Computed values

| Formula | System | Theory | Remark | Result |
|---|---|---|---|---|
| pristine α-Al₂O₃(0001) | surface Al atom (bonded to 5 O; 1.6 Å below the adsorbate-free surface's top heavy atom; one of 2 alike) beside intact adsorbed WOCl4, areal coverage of 0.73 per square nanometer | PBEsol ΔSCF on r2SCAN+rVV10 geometries | its lab check passed, but had no case like this; partly dissociated, with a bond stretched by over 18%; its calibration, in a metal, may not carry over; at best metastable, as a reacted form is lower; a bond of the surface opens | Al 2p3/2 binding energy (referenced to the vacuum level of the adsorbate-free surface, calibrated to one measured line) 78.52 eV |
| bare Al(111) | surface Al atom (bonded to 6 Al, and to Pt of the adsorbate; 0.7 Å above the adsorbate-free surface's top heavy atom) beside the adsorbed product of the step Pt(MeCp)Me3 → Pt(MeCp)Me2* + Me*, coverage 0.91 per nm² | RPBE ΔSCF on r2SCAN+rVV10 geometries | its lab check passed, but had no case like this; the product may have lower forms | Al 2p3/2 core-level binding energy (CLBE, Fermi-level reference, aligned to one measured peak) 72.74 eV; Al 2p3/2 chemical shift referenced to the substrate's own Al 2p3/2 line 0.09 eV |
| bare, unpassivated (101̄0) AlN | surface Al atom (bonded to 3 N, and to N of the adsorbate; 0.1 Å above the adsorbate-free surface's top heavy atom; Al-N 1.81 to 1.93 Å, Al-adsorbate N 1.93 Å) beside reacted Sn(NMe2)4 (split into C4H12N2Sn (on Al and N), C2H6N (on Al and N) and C2H6N (on Al)), areal coverage of 0.59 per square nanometer | PBEsol ΔSCF on r2SCAN+rVV10 geometries | its lab check passed, but had no case like this; its calibration, in a metal, may not carry over; other products may be lower | Al 2p3/2 binding energy (referenced to the vacuum level of the adsorbate-free surface, calibrated to one measured line) 77.22 eV |